AlN, complex of an O-for-N substitution and a N monovacancy, in the lowest-energy configuration along its migration path / DD-r2SCAN (remark: the pair may not be bound; a rival form or path lies close; not checked against measurements) / minimum principal component of the elastic dipole tensor, charge state +2, Fermi level at the valence band maximum (positive for expansion) -8.0 eV / median eigenvalue of P$_{ij}$ for q = +2 and E$_F$ = E$_v$ (positive = lattice expansion) -7.7 eV / highest principal component of the elastic dipole tensor, P$_{max}$ (charge state +2, Fermi level at the valence band maximum, positive for expansion of the host) 9.4 eV
Si, substitutional Re atom, lowest formation energy configuration for each q / HSE06 / algebraically smallest eigenvalue of P$_{ij}$, the elastic dipole tensor, in the 0 charge state (positive if the crystal expands) 0.7 eV / middle principal value of the elastic dipole tensor P$_{ij}$ at q = 0 (positive = expands the crystal) 0.7 eV / largest principal value of the elastic dipole tensor in charge state 0 (positive for lattice expansion) 2.2 eV
HfO2 [Pca21], interstitial Cr, in the lowest form on its migration path / r2SCAN (remark: the supercell may bias an open shell's anisotropy; not checked against measurements) / minimum principal component of the elastic dipole tensor, charge state +3, Fermi level at the valence band maximum (positive for expansion) 15.7 eV / median eigenvalue of P$_{ij}$ for q = +3 and E$_F$ = E$_v$ (positive = lattice expansion) 21.0 eV / highest principal component of the elastic dipole tensor, P$_{max}$ (charge state +3, Fermi level at the valence band maximum, positive for expansion of the host) 42.7 eV
4H-SiC, Al-for-C substitution, lowest formation energy configuration for each q / r2SCAN (remark: the same atoms are lower as another defect; not checked against measurements) / minimum principal component of the elastic dipole tensor, charge state -1, Fermi level at the valence band maximum (positive for expansion) 26.5 eV / median eigenvalue of P$_{ij}$ for q = -1 and E$_F$ = E$_v$ (positive = lattice expansion) 26.5 eV / highest principal component of the elastic dipole tensor, P$_{max}$ (charge state -1, Fermi level at the valence band maximum, positive for expansion of the host) 32.2 eV
alpha-Al$_2$O$_3$ [R$\bar{3}$c], Ga-for-Al substitution, lowest formation energy configuration for each q / HSEsol (remark: not checked against measurements) / algebraically smallest eigenvalue of P$_{ij}$, the elastic dipole tensor, in the 0 charge state (positive if the crystal expands) 3.9 eV / middle principal value of the elastic dipole tensor P$_{ij}$ at q = 0 (positive = expands the crystal) 4.8 eV / largest principal value of the elastic dipole tensor in charge state 0 (positive for lattice expansion) 4.8 eV
β-Si$_3$N$_4$, complex of a C-for-Si substitution and H at an interstitial site, lowest formation energy configuration for each q / r2SCAN (remark: not checked against measurements) / minimum principal component of the elastic dipole tensor, charge state +1, Fermi level at the valence band maximum (positive for expansion) -16.3 eV / median eigenvalue of P$_{ij}$ for q = +1 and E$_F$ = E$_v$ (positive = lattice expansion) -6.3 eV / highest principal component of the elastic dipole tensor, P$_{max}$ (charge state +1, Fermi level at the valence band maximum, positive for expansion of the host) 7.7 eV
monoclinic Ga$_2$O$_3$, complex of the O self-interstitial and the O self-interstitial, lowest formation energy configuration for each q / HSE06 (remark: not checked against measurements) / minimum principal component of the elastic dipole tensor, charge state +2, Fermi level at the valence band maximum (positive for expansion) 12.5 eV / median eigenvalue of P$_{ij}$ for q = +2 and E$_F$ = E$_v$ (positive = lattice expansion) 18.0 eV / highest principal component of the elastic dipole tensor, P$_{max}$ (charge state +2, Fermi level at the valence band maximum, positive for expansion of the host) 25.6 eV
ZnGaInO$_4$ [P2/m], Sb-for-Ga substitution, ordered cation sublattice, most stable configuration taken separately for each charge state / DD-r2SCAN (remark: not checked against measurements) / minimum principal component of the elastic dipole tensor, charge state +2, Fermi level at the valence band maximum (positive for expansion) 7.2 eV / median eigenvalue of P$_{ij}$ for q = +2 and E$_F$ = E$_v$ (positive = lattice expansion) 11.1 eV / highest principal component of the elastic dipole tensor, P$_{max}$ (charge state +2, Fermi level at the valence band maximum, positive for expansion of the host) 19.0 eV
GaN, complex of a Li-for-Ga substitution and an O-for-N substitution, lowest formation energy configuration for each q / DD-r2SCAN (remark: not checked against measurements) / minimum principal component of the elastic dipole tensor, charge state +1, Fermi level at the valence band maximum (positive for expansion) 0.5 eV / median eigenvalue of P$_{ij}$ for q = +1 and E$_F$ = E$_v$ (positive = lattice expansion) 4.1 eV / highest principal component of the elastic dipole tensor, P$_{max}$ (charge state +1, Fermi level at the valence band maximum, positive for expansion of the host) 8.3 eV
monoclinic ZrO$_2$ [P2$_1$/c], Bi-for-Zr substitution, lowest formation energy configuration for each q / DD-r2SCAN (remark: not checked against measurements) / minimum principal component of the elastic dipole tensor, charge state -1, Fermi level at the valence band maximum (positive for expansion) 11.0 eV / median eigenvalue of P$_{ij}$ for q = -1 and E$_F$ = E$_v$ (positive = lattice expansion) 15.5 eV / highest principal component of the elastic dipole tensor, P$_{max}$ (charge state -1, Fermi level at the valence band maximum, positive for expansion of the host) 18.7 eV